[transition-state theory on rev-vdW-DF2//r2SCAN+rVV10] a-Al₂O₃ (7.2 OH/nm²), reaction SiMe3Cl → SiMe3* + Cl* (SiMe3Cl = chlorotrimethylsilane), 1.11 nm² cell, gas at 10 Pa (remark: this method missed its lab check on sticking probabilities; one patch of a glass that a learned potential made; the slab has a lower form; with estimated vibrations): log10 of the first-order rate constant for reaction of the adsorbed species, in s⁻¹, at 250 °C = -0.2
[transition-state theory on rev-vdW-DF2//r2SCAN+rVV10] amorphous SiO2 with 4.1 OH per nm², reaction O-H* + Hf(NEtMe)4 → O-Hf(NEtMe)3* + HNEtMe (Hf(NEtMe)4 = tetrakis(ethylmethylamido)hafnium) at a full inhibitor layer of butylphosphonic acid (bound by BuPO3H2 + OH* → PC4H10O3* + H2O; 3.4 per nm²), less one molecule per cell,, 1.45 nm² cell, gas at 10 Pa (remark: not checked against measurements; an unconfirmed saddle; one patch of a glass that a learned potential made; the slab has a lower form; with estimated vibrations): log10 of the first-order rate constant for reaction of the adsorbed species, in s⁻¹, at 250 °C = 4.0
[transition-state theory on rev-vdW-DF2//r2SCAN+rVV10] bare Ru(0001), reaction [C5H14NSi]* + RuCp2 → C5H5* + [C5H14NSi]Ru(C5H5)* (RuCp2 = bis(cyclopentadienyl)ruthenium) at a full inhibitor layer of (dimethylamino)trimethylsilane (bound by SiMe3(NMe2) → SiC5H14N* + ½ H2; 1.9 per nm²), 1.57 nm² cell, gas at 10 Pa (remark: not checked against measurements; from a constrained structure, not a true saddle; with estimated vibrations): log10 of the first-order rate constant for reaction of the adsorbed species, in s⁻¹, at 250 °C = -18.8
[transition-state theory on ωB97M-V//r2SCAN+rVV10] beta-Si₃N₄ (0001) with 6.0 OH and 6.0 NH groups per nm², reaction N-H* + Hf(OtBu)4 → N-Hf(OtBu)3* + tBuOH (Hf(OtBu)4 = tetrakis(tert-butoxo)hafnium), 1.50 nm² cell, gas at 10 Pa (remark: r2SCAN+rVV10 missed its lab check on sticking probabilities; a higher saddle may lie on the way; the slab has a lower form; with estimated vibrations): log10 of the first-order rate constant for reaction of the adsorbed species, in s⁻¹, at 250 °C = -5.1
[transition-state theory on HSE06-D3(BJ)//r2SCAN+rVV10] amorphous HfO2 with 6.7 OH per nm², reaction TiCl4 → TiCl3* + Cl*, 1.19 nm² cell, gas at 10 Pa (remark: r2SCAN+rVV10 missed its lab check on sticking probabilities; a lower path may exist; a proton moves first, over the path's highest saddle; includes a surface proton's move; one patch of a glass that a learned potential made; other bonds change too; the adsorbed molecule has a nearly broken bond): log10 of the first-order rate constant for reaction of the adsorbed species, in s⁻¹, at 250 °C = 6.5